crystal	system	theory	remark	result
amorphous SiO2 with 4.1 OH per nm²	C atom (in a molecule with no bond to the surface; bonded to 2 H and 2 C; one of 2 alike) of intact adsorbed BuNH2, coverage 0.69 per nm²	r2SCAN+rVV10	one small patch, and a learned potential made the glass; the surface is metastable, as it has a lower form	bond length C-H 1.10 Å; shortest bond length C-C 1.52 Å; longest bond length C-C 1.53 Å; height above the adsorbate-free surface's top heavy atom -0.8 Å
gaseous tricarbonyl(methylcyclopentadienyl)manganese (Mn(MeCp)(CO)3)	C atom (bonded to H, 2 C and Mn; C-C 1.41 to 1.43 Å, C-Mn 2.14 Å; one of 2 alike), in the isolated-molecule limit	r2SCAN+rVV10	-	bond length C-H 1.08 Å
gaseous 1,3-dimethylimidazol-2-ylidene (IMe)	C atom (bonded to H, C and N; one of 2 alike), isolated molecule	r2SCAN+rVV10	-	bond length C-H 1.08 Å; bond length C-C 1.35 Å; bond length C-N 1.38 Å
bare CoSi2(111), ending in a Si-Co-Si trilayer	C atom (bonded to 3 H and C; one of 2 alike) of intact adsorbed iPrOH, coverage 0.91 per nm²	r2SCAN+rVV10	-	bond length C-H 1.09 Å; bond length C-C 1.51 Å; height above the adsorbate-free surface's top heavy atom 3.6 Å
gaseous diethylzinc (ZnEt2)	C atom (bonded to 3 H and C; one of 2 alike), in the isolated-molecule limit	r2SCAN+rVV10	-	bond length C-H 1.09 Å; bond length C-C 1.53 Å
NiSi(010) (clean surface, Pnma indexing, b = shortest axis)	C atom (in C2H5; bonded to 3 H and C; one of 2 alike) of reacted GaEt3 (split into C2H5Ga (on Ni) and 2 × C2H5 (on Si)), areal coverage of 0.89 per square nanometer	r2SCAN+rVV10	the thin slab distorts; the surface is metastable, as it has a lower form; other products may be lower	bond length C-H 1.09 Å; bond length C-C 1.53 Å; height above the adsorbate-free surface's top heavy atom 2.5 Å
Ru(0001)-p(2×2)-O (θ = 1/4, hcp sites)	C atom (in C2H5; bonded to 2 H and C, and to Ru of the surface) of reacted GaEt3 (split into C4H10Ga (on Ru) and C2H5 (on Ru)), areal coverage of 0.99 per square nanometer	r2SCAN+rVV10	other products may be lower	bond length C-H 1.10 Å; bond length C-C 1.52 Å; bond length C-Ru (to the surface) 2.16 Å; height above the adsorbate-free surface's top heavy atom 1.0 Å
fluorinated monoclinic HfO2(-111), with 18.3 F per nm²	C atom (bonded to 3 H and Si; one of 3 alike) of intact adsorbed SiMe3Cl, coverage 0.76 per nm²	r2SCAN+rVV10	the surface is metastable, as it has a lower form; a bond of the surface opens	bond length C-H 1.09 Å; bond length C-Si 1.85 Å; height above the adsorbate-free surface's top heavy atom 2.4 Å
W(110) (clean surface)	C atom (bonded to H and 2 C, and to 2 W of the surface; one of 2 alike) of intact adsorbed aniline, areal coverage of 0.88 per square nanometer	r2SCAN+rVV10	-	bond length C-H 1.09 Å; shortest bond length C-C 1.44 Å; longest bond length C-C 1.46 Å; shortest bond length C-W (to the surface) 2.55 Å; longest bond length C-W (to the surface) 2.57 Å; height above the adsorbate-free surface's top heavy atom 2.2 Å
gaseous 1-dimethylamino-2-methyl-2-propanol (Hdmamp)	C atom (bonded to 3 H and C; one of 2 alike), in the isolated-molecule limit	r2SCAN+rVV10	-	bond length C-H 1.09 Å; bond length C-C 1.52 Å
clean (100)-oriented TiN surface	C atom (bonded to H and 2 C, and to Ti of the surface; one of 2 alike) of intact adsorbed thiophene, areal coverage of 0.86 per square nanometer	r2SCAN+rVV10	-	bond length C-H 1.09 Å; shortest bond length C-C 1.36 Å; longest bond length C-C 1.48 Å; bond length C-Ti (to the surface) 2.75 Å; height above the adsorbate-free surface's top heavy atom 2.4 Å
gaseous aniline	C atom (bonded to H and 2 C; C-C 1.39 Å; the lower in binding energy of 2 such), in the isolated-molecule limit	r2SCAN+rVV10	-	bond length C-H 1.08 Å